Simulation summary

When monoclinic CdMg2O4Zn (space group Pm) (-1.6% equibiaxial strain in (001)) is calculated with revPBE+D3(BJ) (remark: doubtful), the hole effective mass (harmonic mean over directions) is 0.910 m₀.
We ran DFT (PBE) on trigonal sulfur (S) (space group P3_121) (remark: doubtful) and found that its lattice parameter a is 5.173 Å.